Simulation summary

| formula | space group | theory | remark | result | expt. |
|---|---|---|---|---|---|
| ZrAuTl | #216 | HSE06 | - | calculated minimum vertical gap between the valence and conduction bands 0.92 eV | - |
| aluminum monoxycarbide | #33 | HSE06 | - | calculated minimum vertical gap between the valence and conduction bands 4.42 eV | - |
| WB2S4 | R3m | HSE06 | - | calculated minimum vertical gap between the valence and conduction bands 2.68 eV | - |
| yttrium pyrogermanate | #96 | HSE06 | - | calculated minimum vertical gap between the valence and conduction bands 5.87 eV | - |
| Au3PS4 | #121 | HSE06 | - | calculated minimum vertical gap between the valence and conduction bands 0.99 eV; ρ 7.36 g cm⁻³; ΔE vs. competing phases 204 meV/atom | - |
| Cs2SmReN4 | #31 | r2SCAN | 4f levels left out | calculated minimum vertical gap between the valence and conduction bands 2.45 eV | - |
| germanium(IV) nitride | #166 | HSE06+D3 | - | calculated minimum vertical gap between the valence and conduction bands 3.93 eV; ρ 6.08 g cm⁻³ | Ge3N4 (phase not stated): density 5.25 g/cm³ (300 K) |
| La3TeI7 | #156 | HSE06 | - | calculated minimum vertical gap between the valence and conduction bands 3.07 eV | - |
| SrSbO3 | #148 | HSE06 | - | calculated minimum vertical gap between the valence and conduction bands 2.93 eV | - |
| TlBa2Sr2V3O12 | #166 | HSE06 | - | calculated minimum vertical gap between the valence and conduction bands 4.87 eV; bandgap calculated with spin–orbit coupling (SOC) 4.59 eV | - |
| Ca6C3N2 | #73 | HSE06 | - | calculated minimum vertical gap between the valence and conduction bands 1.19 eV; ρ 2.39 g cm⁻³; ΔE vs. competing phases 272 meV/atom | - |
| HgAl2O4 | #227 | HSE06 | - | calculated minimum vertical gap between the valence and conduction bands 2.92 eV | - |
| Zr4O5N2 | Cc | HSE06 | - | calculated minimum vertical gap between the valence and conduction bands 3.97 eV | - |
| strontium cyanamide | #58 | r²SCAN+rVV10 | - | calculated minimum vertical gap between the valence and conduction bands 4.39 eV | - |
| SnGe3Si4 | #121 | r2SCAN | - | calculated minimum vertical gap between the valence and conduction bands 0.72 eV | - |
| Sc2OS2 | Immm | HSE06 | - | calculated minimum vertical gap between the valence and conduction bands 1.42 eV; ρ 3.23 g cm⁻³; ΔE vs. competing phases 242 meV/atom | - |